Within HSE06, MgScNO (Pbcm, No. 57) is found to have a lattice parameter a of 7.298 Å, a length of lattice vector b of 6.141 Å, a c lattice constant of 4.393 Å, a theoretical density of 3.349 g/cm³, a mean nearest-neighbour distance of 2.053 Å and a minimum distance from N to its nearest neighbors of 2.090 Å.

Sc4AsS4 (C2/m) was studied in r2SCAN, where its lattice parameter a equals 12.44 Å, its length of lattice vector b equals 3.727 Å, its c lattice constant equals 9.176 Å, its theoretical density equals 3.460 g/cm³, its mean nearest-neighbour distance equals 2.577 Å and its lattice parameter β (conventional cell) equals 120.2 degrees.

Mg6Rh2Pt (P-3m1, No. 164) (+1% isotropic strain within the (0001) plane) was studied in r2SCAN, where its lattice parameter a equals 4.551 Å, its c lattice constant equals 8.445 Å, its theoretical density equals 5.992 g/cm³, its mean nearest-neighbour distance equals 2.659 Å, its minimum distance from Pt to its nearest neighbors equals 2.542 Å and its maximum first-shell Pt–neighbour separation r_max equals 2.739 Å.

Mg3CdZn3O7 (R3m, No. 160) (+2.4% isotropic strain within the (0001) plane) was studied in r2SCAN, where its lattice parameter a equals 3.338 Å, its c lattice constant equals 55.74 Å, its theoretical density equals 4.569 g/cm³, its mean nearest-neighbour distance equals 1.988 Å, its minimum distance from O to its nearest neighbors equals 1.957 Å and its maximum first-shell O–neighbour separation r_max equals 2.227 Å.

Within PBEsol, CeAs5 (P21/m) (at 4.5 GPa) is found to have a lattice parameter a of 4.622 Å, a length of lattice vector b of 9.943 Å, a c lattice constant of 5.694 Å, a theoretical density of 7.050 g/cm³, a mean nearest-neighbour distance of 2.526 Å and a minimum distance from Ce to its nearest neighbors of 2.842 Å.

Within r2SCAN, Ge2HgS2Te (P-3m1, No. 164) is found to have a lattice parameter a of 4.006 Å, a c lattice constant of 9.634 Å, a theoretical density of 6.667 g/cm³, a mean nearest-neighbour distance of 2.764 Å, a minimum distance from S to its nearest neighbors of 2.709 Å and a maximum first-shell S–neighbour separation r_max of 2.811 Å.

Within r2SCAN, Sn3Si6C (Imm2, No. 44) (+1% isotropic strain within the (001) plane) is found to have a lattice parameter a of 3.945 Å, a length of lattice vector b of 3.967 Å, a c lattice constant of 28.12 Å, a theoretical density of 4.050 g/cm³, a mean nearest-neighbour distance of 2.356 Å and a minimum distance from Sn to its nearest neighbors of 2.315 Å.

SrHfP2O8 (P-3) was studied in PBEsol, where its lattice parameter a equals 5.223 Å, its c lattice constant equals 7.019 Å, its theoretical density equals 4.566 g/cm³ and its mean nearest-neighbour distance equals 1.675 Å.

AuSe2Br6 (P-1, No. 2) was studied in r²SCAN+D3(BJ), where its lattice parameter a equals 4.304 Å, its length of lattice vector b equals 7.650 Å, its c lattice constant equals 8.802 Å, its theoretical density equals 4.974 g/cm³, its mean nearest-neighbour distance equals 2.404 Å and its minimum distance from Br to its nearest neighbors equals 2.335 Å.

Ba2LaRuO6 (R-3, No. 148) was studied in HSE06, where its lattice parameter a equals 6.060 Å, its c lattice constant equals 14.64 Å, its theoretical density equals 6.534 g/cm³ and its mean nearest-neighbour distance equals 2.154 Å.

La2Zn3Ag5 (C2, No. 5) was studied in r2SCAN, where its lattice parameter a equals 11.05 Å, its length of lattice vector b equals 6.647 Å, its c lattice constant equals 5.831 Å, its theoretical density equals 7.860 g/cm³, its mean nearest-neighbour distance equals 2.727 Å and its lattice parameter β (conventional cell) equals 90.33 degrees.

Within PBEsol, BaSrCoVO6 (F-43m, No. 216) is found to have a lattice parameter a of 7.641 Å, a theoretical density of 6.415 g/cm³ and a mean nearest-neighbour distance of 2.060 Å.